Calculated properties

Task: estimate the r2SCAN meta-GGA result for orthorhombic Fe5Ga3 [No. 65].
Answer: mean Bader charge (Fe) 0.08 e and mean Bader charge (Ga) -0.14 e

Q: What does r2SCAN meta-GGA give for orthorhombic Ca2Co5C4 [No. 69]?
A: The magnetisation is 0.073 T and the spin polarisation at Fermi level is 10 %.

Task: estimate the r2SCAN meta-GGA result for monoclinic La3Cu2Zn4 [No. 12].
Answer: formation energy -0.30 eV/atom

Q: What does r2SCAN meta-GGA give for orthorhombic SmAuAl [No. 62]?
A: The states at the Fermi level is 0.58 per eV per atom.

Task: estimate the r2SCAN meta-GGA result for rhombohedral Hf2ZrC2 [No. 166].
Answer: unscreened plasma energy of free electrons 3.57 eV, least unscreened plasma energy over polarisations 3.06 eV, lowest plasmon 15.01 eV, sunlight absorbed by an opaque piece 52 %, daylight through a 10 nm film 30 % and width of hyperbolic range 0.00 eV

Task: estimate the r2SCAN meta-GGA result for rhombohedral PdAu2 [No. 166].
Answer: mean Bader basin volume (Pd) 15.5 Å³ and mean Bader basin volume (Au) 17.2 Å³

Q: What does r2SCAN meta-GGA give for orthorhombic CrFeIr2 [No. 47]?
A: The formation energy is -0.23 eV/atom.

Task: estimate the r2SCAN+U result for trigonal Ba3MnTi2O8 [No. 164].
Answer: magnetic moment 0.36 μB/atom

Task: estimate the r2SCAN meta-GGA result for tetragonal RbEuMo2O8 [No. 126].
Answer: energy above hull 0.0 meV/atom, cohesive energy 5.56 eV/atom and density 4.92 g/cm³

Q: What does r2SCAN meta-GGA give for LaAgZnF6 [P42nm]?
A: The electron density of states mass is 0.58 m_e, the effective density of conduction states at 300 K is 1.1e+19 per cm³, the distance to the next conduction band is 1.12 eV, the hole mass is 5.7 m_e, the hole density of states mass is 23 m_e and the effective density of valence states at 300 K is 2.8e+21 per cm³.

Q: What does r2SCAN+U give for rhombohedral Ba3Mn2IrO9 [No. 166]?
A: The elastic constant (C11) is 206 GPa, the elastic constant (C12) is 68.5 GPa, the elastic constant (C13) is 50.1 GPa, the elastic constant (C33) is 235 GPa, the elastic constant (C44) is 37.0 GPa and the elastic constant (C14) is 0.4 GPa.

Q: What does HSE06 hybrid DFT give for tetragonal Ba2Ca2Bi2S [No. 139]?
A: The theoretical least direct gap is 0.99 eV, the theoretical band gap with spin-orbit coupling is 0.43 eV and the theoretical least direct gap with spin-orbit coupling is 0.43 eV.

Q: What does r2SCAN+rVV10 give for rhombohedral Ba4NpS6 [No. 167]?
A: The shear modulus is 25.1 GPa, the Young's modulus is 63.8 GPa, the Poisson ratio is 0.27, the density is 5.00 g/cm³, the hydrostatic bulk modulus is 46.2 GPa and the universal anisotropy index is 0.25.

Q: What does r2SCAN+rVV10 give for triclinic C12H12N2O5S [No. 2]?
A: The electron mass (at 15° from [011]) is 2.6 m_e, the electron mass (at 15° from [01−1]) is 12 m_e and the electron mass (at 2° from the normal to the bc plane) is 34 m_e.

Q: What does HSE06 hybrid DFT give for orthorhombic Ca2MnAs2 [No. 72]?
A: The theoretical band gap is 1.89 eV.

Q: What does r2SCAN meta-GGA give for Mg4Ag2Au3 [C2/m]?
A: The reflectance (450 nm) is 74 %, the reflectance (550 nm) is 71 %, the reflectance (633 nm) is 75 % and the reflectance (650 nm) is 77 %.